Simulation summary

With r²SCAN, we obtain for CuHfGe (I4/mmm, no. 139) a net magnetization of 0.00 μB/atom.